- Si [P2₁/m], at p = 4 GPa: r²SCAN0 calculated E_g^dir 1.540 eV [experiment: Si (phase not stated) at ambient pressure: smallest direct gap 3.4 eV (4.2 K, at Γ point)]
- CdSe [P4₂/mnm], same cell size and shape as CdS: PBEsol+D3 calculated E_g^dir 0.994 eV [experiment: unstrained CdSe (wurtzite, P63mc): band gap 1.73 eV (at Γ)]